Computed values

When CaCu2AsSb in #156 is calculated with vdW-DF3-opt1, the DOS within ~0.4 eV of E_F is 0.478 states/eV per atom.
When a neutral Ag-on-Ga antisite defect in Ba-Ag-Ga compound Ba4Ag2Ga in #166 (28-atom cell, from the pure elements) is calculated with DFT (PBEsol), the formation enthalpy is 0.36 eV.
When the Ta-V-W compound TaV5W4 in #123 is calculated with hybrid DFT (HSE06), the calculated E_gap is 0.00 eV.
When a neutral S monovacancy in NaPdPS4 in #69 (28-atom cell, from the pure elements) is calculated with WC (remark: doubtful: it includes the strain energy of another functional's geometry), the formation enthalpy is 1.71 eV.
We ran r2SCAN+D3(BJ) on In2Ga2Se3Te in #6 and found that its cell length a is 6.854 angstrom, its b is 3.943 angstrom, its lattice parameter c is 8.752 angstrom, its volumetric mass density is 5.332 g/cm^3, its mean distance to the closest neighbouring atom is 2.529 angstrom and its β angle of the conventional unit cell is 105.0 °.
When the (100) surface plane of rubidium calcium chloride (RbCa2Cl5) in #71 (6.3 Å film) is calculated with DFT (PBEsol), the E_vac − E_CBM is 2.25 eV.
When titanium cobalt iridium arsenide (Ti4CoIr3As4) in #215 is calculated with DFT (PBEsol), the formation energy is -0.84 eV per atom.
When Ga incorporated on the Hg sublattice (site 1 of 2) in Hg2GeSiAs4 in #82 (1 in 8) is calculated with DFT (PBEsol) (remark: doubtful), the energy of substitution is -0.26 eV.
When the (0001) surface plane of Ca-Ru-Zn compound Ca2RuZn6 in #164 (5.8 Å film) is calculated with PBEsol+DMFT, the largest persistent d-electron local moment in the paramagnet is 0.084 Bohr magnetons, the maximum equal-time d-shell moment is 1.288 Bohr magnetons and the ratio of the quasiparticle effective mass to the band mass is 1.038.
We ran DFT (PBEsol) on the (11-20) SrGeF6 surface in #166 (7.1 Å film) and found that its valence band maximum below the vacuum level is 9.46 eV.
When Mn incorporated on the Ni sublattice in Fe-Pt-Ni compound FePt2Ni in #123 (1 in 8) is calculated with DFT (PBEsol), the DOS within ~0.4 eV of E_F is 0.971 states/eV per atom, the electron spin polarization in an energy window around E_F is -44.19 %, the net magnetic moment of the simulation cell (spin only) is 39.69 Bohr magnetons and the largest single-site spin moment (m_max) is 3.293 Bohr magnetons.
When a neutral Gd interstitial in barium gadolinium chloride (BaGdCl5) in #15 (28-atom cell, from the pure elements) is calculated with SevenNet-l3i5 (machine-learned potential), the formation enthalpy is 1.88 eV.